Calculated properties

a-InGaZnO₄ obtained at a quenching rate of 270 K ps⁻¹, O atom (of a hydroxyl; neighbours Zn at 2.04 Å (which has 5 O), In at 2.22 Å (6 O); H at 0.972 Å; 0.97 Å from the defect) at interstitial H (charge +1; as a hydroxyl; nearest metals Zn at 2.5 Å, Ga at 2.6 Å, In at 2.6 Å, Zn at 2.9 Å and In at 3.1 Å) | r2SCAN ΔSCF (remark: a learned potential made the glass; without the cell's charged background, about 0.2 eV higher per unit of positive charge) | O 1s chemical shift in binding energy, referenced to the average of all O sites in the defect-free film: 0.85 eV